Formula	Space group	Case	Functional	Remark	Result
(101) face of alpha-cristobalite SiO2 carrying 4.9 hydroxyls per square nanometre as single silanols	-	C atom (in a molecule with no bond to the surface; bonded to 3 H and O; one of 2 alike) of intact adsorbed SiMe2(OMe)2, adsorbate coverage of 0.61 per nm²	PBEsol ΔSCF on r2SCAN+rVV10 geometries	not checked against measurements	core-level C 1s binding-energy shift (relative to C bonded to 3 H and O in gaseous SiMe2(OMe)2) -0.11 eV
HfZrO4	Pc	F on O's site next to Ta on Hf's site, an ordered alloy, in its lowest form at each charge	DFT-r2SCAN	the pair may not be bound; not checked against measurements	lowest principal value of the elastic dipole tensor for q = +2, EF = E_VBM (positive = expansive) -6.9 eV; middle eigenvalue of the elastic dipole tensor, charge state +2, EF at the valence band maximum (positive for lattice expansion) -2.4 eV; maximum principal elastic dipole, charge +2, EF − E_VBM = 0 (positive for expansion) 3.7 eV
reaction Ir(C2H4)2(acac)* → Ir(C2H4)2* + acac* on Ir(111) precovered with 5.6 NH per nm²	-	1.61 nm² cell, acac: acetylacetonate	rev-vdW-DF2	the layer has a lower arrangement that the search missed; the search may have missed a lower arrangement of the layer	TS Ir···O distance (bond cleavage) 2.71 angstrom; rigid-slab imaginary frequency at the first-order saddle point, given as a positive number 49 cm^-1; q_Bader(ads) at the TS -0.47 e; zero-point energy contribution to the forward activation barrier -0.06 eV
gallium zinc oxide (amorphous, 1 Ga per 1 Zn)	-	non-defective cell, melt-quench realization 8	LAK ΔSCF on r2SCAN geometries	such values missed their lab check; a learned potential made the glass	change in the average O 1s − Ga 2p binding energy difference relative to crystalline β-Ga2O3 -0.17 eV; Δ(ΔBE) vs. crystalline ZnO (mean O 1s BE minus mean Zn 2p BE) -0.17 eV
ScAl	Pm-3m	interstitial B, most stable site, B next to 2 Al and 4 Sc, B taken from α-rhombohedral B	RPBE on rescaled r2SCAN geometries	not checked against measurements	energy of solution ΔE_sol (ZPE not included) 0.87 eV
the reaction H2* → 2 H* on Mo(321) precovered with 3.6 N(CH3)2 per nm²	-	1.11 nm² cell	r2SCAN+rVV10//rev-vdW-DF2	the same calculation in rev-vdW-DF2 missed its lab check on clean surfaces' barriers	reverse activation energy relative to the separately adsorbed products 1.54 eV; energy of the activated complex relative to the reactant in the gas phase -0.41 eV; transition-state destabilisation relative to the clean surface, both energies referenced to the gas (positive = less stable) 0.15 eV
amorphous In-Ga oxide (In:Ga = 1:1)	-	O atom (bonded to 3 In; to 2 In and 1 Ga without the defect; 3.07 Å from the defect) at interstitial H (charge -1; as a hydroxyl; nearest metals Ga at 2.3 Å, Ga at 2.5 Å, In at 2.5 Å, In at 3.2 Å and In at 3.2 Å)	DFT-r2SCAN	such values missed their lab check; a learned potential made the glass; metals trap two of the electrons, and in HSE06 such forms are almost never as stable as charge +1; includes a lasting rearrangement of the glass	NQCC C_Q for ¹⁷O 2.44 MHz; electric field gradient asymmetry parameter 0.37
NbBr5* → NbBr4* + Br* on I-precovered, Si-terminated NbSi2(10-12) (5.2 I/nm²)	-	1.53 nm² of surface per periodic cell	rev-vdW-DF2	the saddle has no imaginary mode on a rigid slab; the surface itself rearranges; the layer rearranges into a higher form than its reference, and a lower one may exist	TS Nb···Br distance (bond cleavage) 3.90 angstrom; q_Bader(ads) at the TS -1.33 e; zero-point energy contribution to the forward activation barrier 0.01 eV